Computed values

According to r2SCAN, a neutral Va_Hg center (site 5 of 5) in Hg₅ZnTe₆ (P3m1, no. 156) (periodic cell with 48 atoms) has an average outward displacement of the defect's nearest neighbors of -0.252 Å and a max. displacement of host atoms of 0.273 Å. At the r2SCAN+SOC level, the (0001) surface of Ba3RuN3 (P63/m) (10.9 Å film) shows a VBM depth below vacuum of 2.29 eV. According to HSE06, Cd₃HgSe₂S₂ (Amm2, no. 38) has a hole effective mass mh* harmonically averaged over directions of 0.260 m_0 and a formation energy referenced to the Amm2 phases of Cd₃HgS₄ and Cd₃HgSe₄ of 5.790 meV atom⁻¹. At the r2SCAN level, Ag substituting for Pd (8-fold site) in Mg3Pd4Al2 (P-3m1) (1 in 16) shows a substitution energy of 1.41 eV. At the r2SCAN level, Y₂Pt₃PdGa₂ (P3m1, no. 156) shows a lattice parameter along the a axis of 4.350 Å and a unit-cell parameter c of 9.107 Å. According to OFR2, a Ti_W center in scheelite-type BaWO₄ (site fraction 1/8) (remark: doubtful: it includes the strain energy of another functional's geometry) has a substitution energy of 2.66 eV. At the HSE06 level, a Sc₃Ru₃BP₂(101̄0) slab (P6̄2m, no. 189) (16.9 Å thick layer) shows an E_vac − EF of 3.54 eV. At the HSE06 level, a neutral Va_Ag center in ScPdAuAg (I4̄m2, no. 119) (periodic cell with 32 atoms) shows an average DOS within approximately ±0.4 eV of the Fermi level of 0.358 states/eV per atom.